We ran r2SCAN+rVV10 on r2SCAN geometries on cleavage through a sheet of Cu on Mo sites in the (100) plane of Mo (space group Im-3m) (2.52 Cu per nm² or 1 per 4 primitive cells of the plane, neutral cell, cut between atomic planes 1.58 Å apart) (remark: the same calculation in r2SCAN missed its lab check; r2SCAN probably overstates the clean faces' magnetism) and found that its change in relaxed ideal work of fracture per Cu atom (energy at the new surface minus that in the bulk, negative if embrittling) is -1.97 eV and its change in relaxed work of separation ΔW$_{sep}$/W$_{sep}$,0 relative to the pure crystal is -10.6 %.